According to DFT (PBEsol), rhombohedral Mn₃Fe₅ [R32, no. 155] has a net spin moment of 0.9 μB/atom.

According to HSE06 hybrid DFT, W3TiV2C6 [P3m1] has a calculated band gap Eg of 0.0 eV.

At the HSE06 hybrid DFT level, hexagonal BaAuIn [P6̄m2, no. 187] shows a θD from the mean sound velocity of 144.0 K.

At the OFR2 level, trigonal KRhO₂ [P3̄m1, no. 164] shows a formation enthalpy of -1.1 eV per atom.

According to DFT (PBEsol), tetragonal Y₂AuO₂ [I4/mmm, no. 139] has a near-Fermi-level density of states (DOS, window half-width ≈ 0.2 eV) of 0.187 states/eV per atom, a shear modulus (VRH average) of 35.01 GPa, a modulus of elasticity (Hill average) of 93.41 GPa, a C11 of 161.5 GPa, a C12 of 84.33 GPa and a C13 of 53.32 GPa.

At the DFT-LDA level, tetragonal WRu₃ [I4/mmm, no. 139] shows a near-Fermi-level density of states (DOS, window half-width ≈ 0.2 eV) of 0.862 states/eV per atom and an average Fermi velocity of 4.905 10⁵ m/s.

According to HSEsol, tetragonal CsAgMgTe₂ [I4̄m2, no. 119] (in the unit cell of CsAgCdTe₂) has a calculated minimum direct band gap of 2.340 eV.

At the MS2 level, monoclinic RbKAuAs [P2₁/m, no. 11] (remark: doubtful: it includes the strain energy of another functional's geometry) shows a formation enthalpy of -0.5 eV per atom.

At the HSE06 hybrid DFT level, hexagonal Mg₄IrAuIn₂ [P6̄m2, no. 187] shows a near-Fermi-level density of states (DOS, window half-width ≈ 0.2 eV) of 0.298 states/eV per atom.

At the r2SCAN meta-GGA level, tetragonal CaIrCuSi₂ [I4̄m2, no. 119] shows a volume per atom of 16 A^3/atom.

At the GFN1-xTB (tight binding) level, tetragonal GaAl₄P₅ [I4̄, no. 82] shows a B0 of 65 GPa.

According to HSE06 hybrid DFT, L12 FeCu₃ (remark: not the ground state) has a formation enthalpy of 0.2 eV per atom.

At the SevenNet-l3i5 (machine-learned potential) level, BaSr2MgSi2O8 [P-3m1] (on the lattice of BaCa2MgSi2O8) shows a lowest zone-center optical phonon frequency (negative if imaginary) of 65.86 cm-1.

At the PBEsol on HSE06 bands + spin-orbit coupling level, cubic ZrAuGa [F4̄3m, no. 216] ([001] axis strained uniaxially by +0.75%) shows an isotropically averaged electron mobility μe at 300 K of 415.5 cm2/V·s, an electron mobility μe in the loading direction at T = 300 K of 443.6 cm2/V·s and a μn (⊥ stress, avg., 300 K) of 401.4 cm2/V·s.

At the HSE06 hybrid DFT level, Ag2Pd3Sn2 [R3m] shows a volume per atom of 18 A^3/atom.

At the MACE-MPA-0 (machine-learned potential) level, YCoIn2 [Cmcm] shows a lowest zone-center optical phonon frequency (negative if imaginary) of 78.28 cm-1.

At the RPA@PBEsol level, MgRuGa [Pmmm] (remark: doubtful: it includes the strain energy of another functional's geometry) shows a formation enthalpy of -0.2 eV per atom.

At the r2SCAN meta-GGA level, trigonal Ga₉NAs₈ [P31m, no. 157] (+0.8% (101̄0) biaxial strain) shows a volume per atom of 21 A^3/atom.

At the SevenNet-l3i5 (machine-learned potential) level, tetragonal La₂CuO₂ [I4/mmm, no. 139] shows a formation enthalpy of -2.3 eV per atom.

According to DFT (PBEsol), monoclinic Zr₆Ni₂ON [C2/m, no. 12] has a formation enthalpy of -1.2 eV per atom.

At the HSE06 hybrid DFT level, tetragonal NaCa₂AsO [P4/mmm, no. 123] shows a calculated band gap Eg of 1.7 eV.

At the MS0 level, Hf3TaN [Pm-3m] shows a volume per atom of 17 A^3/atom.

At the HSE06 hybrid DFT level, monoclinic InAl₂GaBAs₅ [Cm, no. 8] (+1% (001) biaxial strain) shows a calculated minimum direct band gap of 1.299 eV, an E_strained − E_unstrained of 1.847 meV/atom and an average in-plane normal stress (+ tensile, − compressive) of 1.344 GPa.

According to DFT-LDA, monoclinic K₂SnHfTe₄ [P2/m, no. 10] (remark: doubtful: it includes the strain energy of another functional's geometry) has a formation enthalpy of -0.8 eV per atom.

According to HSE06 hybrid DFT, A15 V₃Sb has a formation enthalpy of -0.4 eV per atom.

At the HISS level, cubic Au₇Co [Fm3̄m, no. 225] (remark: not the ground state) shows a net spin moment of 0.3 μB/atom.

At the AK13 level, orthorhombic SrMg₂Ti₂O₇ [Imm2, no. 44] shows a mean high-frequency relative permittivity of 4.485 and a n∞ (orientational average) of 2.118.

According to DFT (PBEsol), tetragonal WRu₃Cu₂ [P4/mmm, no. 123] (remark: without LO-TO splitting) has a highest phonon wavenumber at q = 0 (without LO–TO splitting) of 258 cm-1.

At the DFT (PBEsol) level, tetragonal BaCu₂O₄ [I4₁/a, no. 88] shows a B0 of 113 GPa.

According to PET-MAD-S 1.6+D3(BJ) (machine-learned potential), rhombohedral Sb₂S₂Se [R3̄m, no. 166] has a B0 of 37 GPa.

According to MN12-SX, monoclinic RuPSe [P2₁/c, no. 14] has a calculated minimum direct band gap of 1.613 eV.

At the DFT-LDA level, monoclinic Ag₃C₃N₃Te₂S [Cm, no. 8] shows a volume per atom of 25 A^3/atom.